Calculated properties

| compound | space group | theory | bulk modulus B [GPa] |
|---|---|---|---|
| C$_9$H$_4$Cl$_3$IO | P$\bar{1}$ | r2SCAN+rVV10 | 11 |